| Compound | Space group | Theory | net magnetic moment μ [μB per atom] |
|---|---|---|---|
| monoclinic Ti5VN6 | C2/m | r2SCAN | 0.00 |
| tetragonal Np2Pd2In | P4/mbm | r2SCAN | 0.00 |
| orthorhombic BaNb2F11 | Ibam | r2SCAN | 0.07 |
| cubic Rb2CrF6 | Fm-3m | r2SCAN+U | 0.22 |